## Ga2Te2S (Cc), Ge on Ga's site
the study of a defect in HSE06 (with r²SCAN+rVV10's lattice and size correction) results
Ge donor level below the conduction band minimum (HSE06): 1.05 eV
acceptor transition level of the defect above the valence band maximum (HSE06): 1.35 eV
depth of the deepest CTL from the closest band edge (HSE06 hybrid functional): 1.05 eV